HSE06-D3(BJ)//r²SCAN+rVV10 predicts that the reaction Ru(dmbd)(CO)3 → Ru(dmbd)(CO)2* + CO (Ru(dmbd)(CO)3 = tricarbonyl(2,3-dimethylbutadiene)ruthenium) on hydroxylated monoclinic HfO2(-111), with 2.3 terminal OH and 2.3 bridging OH per nm² (1.31 nm² cell) (remark: not checked against measurements) has an adsorbed-product state energy with respect to the isolated reactants of -0.49 eV, a reaction energy from the separated reactants to the separated products of 0.13 eV and a by-product desorption energy of 0.62 eV.